Calculated properties

[DFT (r2SCAN)] Rb4CeO4 (P-1, #2): electric field gradient Vzz at Ce = -10.8 ×10²¹ V/m², ηQ(Ce) = 0.57
[DFT (r2SCAN)] Ti2Cr2AlC3 MAX phase: electric field gradient Vzz at Ti = 0.61 ×10²¹ V/m², ηQ(Ti) = 0.18, Ti NQCC (absolute value) = 3.65 MHz, highest nuclear quadrupole resonance frequency of titanium = 0.780 MHz, electric field gradient Vzz at Cr = -1.44 ×10²¹ V/m², ηQ(Cr) = 0.35
[DFT (r2SCAN)] PdTi3Te6 (R-3, #148): electric field gradient Vzz at Pd = 0.22 ×10²¹ V/m², ηQ(Pd) = 0.00, Pd NQCC (absolute value) = 3.44 MHz, highest nuclear quadrupole resonance frequency of palladium = 1.03 MHz, electric field gradient Vzz at Te = 14.6 ×10²¹ V/m², ηQ(Te) = 0.37
[DFT (r2SCAN)] K4MgU3O12 (Im-3m): electric field gradient Vzz at K = -0.52 ×10²¹ V/m², ηQ(K) = 0.00, K NQCC (absolute value) = 0.752 MHz, highest nuclear quadrupole resonance frequency of potassium = 0.376 MHz, electric field gradient Vzz at Mg = 0.00 ×10²¹ V/m², electric field gradient Vzz at U = 25.6 ×10²¹ V/m²
[DFT (r2SCAN)] Cu4ZnSn (F-43m): electric field gradient Vzz at Cu = -7.02 ×10²¹ V/m², ηQ(Cu) = 0.00, Cu NQCC (absolute value) = 37.4 MHz, highest nuclear quadrupole resonance frequency of copper = 18.7 MHz, electric field gradient Vzz at Zn = 0.00 ×10²¹ V/m², electric field gradient Vzz at Sn = 0.00 ×10²¹ V/m²
[r2SCAN+U] RbK2Mn2F7 (I4/mmm): electric field gradient Vzz at Rb = 0.75 ×10²¹ V/m², ηQ(Rb) = 0.00, Rb NQCC (absolute value) = 2.41 MHz, highest nuclear quadrupole resonance frequency of rubidium = 1.20 MHz, electric field gradient Vzz at K = -1.56 ×10²¹ V/m², ηQ(K) = 0.00
[DFT (r2SCAN)] L12 MnPt3 (Pm-3m): electric field gradient Vzz at Mn = 0.00 ×10²¹ V/m²
[r2SCAN+rVV10] InSbS4 (P2/m, #10): electric field gradient Vzz at In = 3.81 ×10²¹ V/m², ηQ(In) = 0.17, In NQCC (absolute value) = 71.2 MHz, highest nuclear quadrupole resonance frequency of indium = 11.8 MHz, electric field gradient Vzz at Sb = -6.42 ×10²¹ V/m², ηQ(Sb) = 0.15
[DFT (r2SCAN)] Mn5Rh6Sb (Immm, #71): electric field gradient Vzz at Sb = 0.94 ×10²¹ V/m², ηQ(Sb) = 0.16, Sb NQCC (absolute value) = 12.3 MHz, highest nuclear quadrupole resonance frequency of antimony = 3.67 MHz
[DFT (r2SCAN)] LuMoO4Cl (P-1, #2): electric field gradient Vzz at Lu = -10.9 ×10²¹ V/m², ηQ(Lu) = 0.51, Lu NQCC (absolute value) = 918 MHz, highest nuclear quadrupole resonance frequency of lutetium = 191 MHz, electric field gradient Vzz at Mo = 3.71 ×10²¹ V/m², ηQ(Mo) = 0.32
[DFT (r2SCAN)] SrYGaS4 (P21/m, #11): electric field gradient Vzz at Sr = -4.18 ×10²¹ V/m², ηQ(Sr) = 0.52, Sr NQCC (absolute value) = 30.9 MHz, highest nuclear quadrupole resonance frequency of strontium = 5.03 MHz, electric field gradient Vzz at Y = 7.43 ×10²¹ V/m², ηQ(Y) = 0.82
[DFT (r2SCAN)] Mg3Rh3In2 (Pmmm): electric field gradient Vzz at In = -3.22 ×10²¹ V/m², ηQ(In) = 0.38, In NQCC (absolute value) = 60.1 MHz, highest nuclear quadrupole resonance frequency of indium = 9.90 MHz
[DFT (r2SCAN)] HfZr2Pd4Sb4 (I-42m, #121): electric field gradient Vzz at Hf = -3.35 ×10²¹ V/m², ηQ(Hf) = 0.00, Hf NQCC (absolute value) = 273 MHz, highest nuclear quadrupole resonance frequency of hafnium = 58.5 MHz, electric field gradient Vzz at Zr = -0.88 ×10²¹ V/m², ηQ(Zr) = 0.00
[DFT (r2SCAN)] ScHfAl (I4mm): electric field gradient Vzz at Sc = -0.44 ×10²¹ V/m², ηQ(Sc) = 0.00, Sc NQCC (absolute value) = 2.36 MHz, highest nuclear quadrupole resonance frequency of scandium = 0.506 MHz, electric field gradient Vzz at Hf = 8.79 ×10²¹ V/m², ηQ(Hf) = 0.00
[DFT (r2SCAN)] Ca4Mg3Ga (P4/mmm, #123): electric field gradient Vzz at Ga = -1.79 ×10²¹ V/m², ηQ(Ga) = 0.00, Ga NQCC (absolute value) = 7.40 MHz, highest nuclear quadrupole resonance frequency of gallium = 3.70 MHz
[r2SCAN+U] Rb3Ce(AsO4)2 (P-3m1, #164): electric field gradient Vzz at As = -8.11 ×10²¹ V/m², ηQ(As) = 0.00, As NQCC (absolute value) = 61.0 MHz, highest nuclear quadrupole resonance frequency of arsenic = 30.5 MHz